Calculated properties

With r2SCAN+rVV10, we obtain for the reaction MoO2(acac)2 → MoO2(acac)* + acac* (MoO2(acac)2 = bis(acetylacetonato)dioxomolybdenum) on bare W(110) surface (slab cell with a surface area of 1.48 nm²) (remark: this method missed its lab check on barriers; a higher saddle may lie on the way; other bonds change too) a transition-state level, with the zero of energy at the separated reactants of -5.49 eV.

Calculations on the reaction [C4H10O2Si]H* + MoCl5 → [C4H10O2Si]MoCl4* + HCl at a full inhibitor layer of butyltrihydroxysilane (bound by Si(nBu)(OH)3 + H* → SiC4H11O2* + H2O; 2.8 per nm²), less one molecule per cell, on amorphous SiO2 with 4.1 OH per nm² (1.45 nm² cell) with optB88-vdW//r2SCAN+rVV10 (remark: not checked against measurements; an unconfirmed saddle; one patch of a glass that a learned potential made; the slab has a lower form) yield a transition-state level, with the zero of energy at the separated reactants of -0.40 eV and a ΔE‡ (from the adsorbed state) of 1.14 eV.

Calculations on the reaction [C2H3O2]* + Hf(NO3)4 → NO3* + [C2H3O2]Hf(NO3)3* at a full inhibitor layer of acetic acid (bound by AcOH → C2H3O2* + ½ H2; 7.6 per nm²) on bare Ru(0001) (1.57 nm² cell) with rev-vdW-DF2//r2SCAN+rVV10 (remark: not checked against measurements; an inhibitor lifts off the surface, over an unknown barrier; an unconfirmed saddle) yield a transition-state level, with the zero of energy at the separated reactants of -0.06 eV.

Calculations on the reaction [CH3S]* + Mo(CO)6 → [CH3S]Mo(CO)5* + CO at a full inhibitor layer of methanethiol (bound by MeSH + OH* → CH3S* + H2O; 4.5 per nm²) on a-Al$_2$O$_3$ slab with 7.2 surface OH per nm² (slab cell with a surface area of 1.11 nm²) with r2SCAN+rVV10 (remark: not checked against measurements; one patch of a glass that a learned potential made; the slab has a lower form) yield a transition-state level, with the zero of energy at the separated reactants of 0.61 eV, a ΔE‡ (from the adsorbed state) of 1.29 eV, an energy change of reaction from isolated reactants to adsorbed products of 0.29 eV and a ΔE, separated reactants → separated products of 0.29 eV.

With HSE06-D3(BJ)//r2SCAN+rVV10, we obtain for the reaction HfCl4 → HfCl3* + Cl* at a full inhibitor layer of butylphosphonic acid (bound by BuPO3H2 + OH* → PC4H10O3* + H2O; 3.3 per nm²) on a-HfO$_2$ slab with 6.7 surface OH per nm² (slab cell with a surface area of 1.19 nm²) (remark: not checked against measurements; a lower path may exist; one patch of a glass that a learned potential made; the top may be a constrained point on the way into the layer) a transition-state level, with the zero of energy at the separated reactants of -0.43 eV and an E$_{TS}$(inhibited) − E$_{TS}$(uninhibited), each at its best site of 1.94 eV.

Calculations on the reaction N-H* + Ru(tmm)(CO)3 → N-Ru(CO)3(tmm·H)* (Ru(tmm)(CO)3 = tricarbonyl(trimethylenemethane)ruthenium) at a full inhibitor layer of butylamine (bound by BuNH2 → C4H11N*; 1.7 per nm²) on amorphous Si$_3$N$_4$ with 4.3×10¹⁴ cm⁻² NH$_2$ and 4.3×10¹⁴ cm⁻² NH (slab cell with a surface area of 1.16 nm²) with ωB97M-V//r2SCAN+rVV10 (remark: not checked against measurements; a higher saddle may lie on the way; an unconfirmed saddle; its edge-sharing tetrahedra may be unusually reactive; one patch of a glass that a learned potential made; the slab has a lower form) yield a transition-state level, with the zero of energy at the separated reactants of 0.69 eV, a ΔE‡ (from the adsorbed state) of 1.56 eV and an E$_{TS}$(inhibited) − E$_{TS}$(uninhibited), each at its best site of 0.14 eV.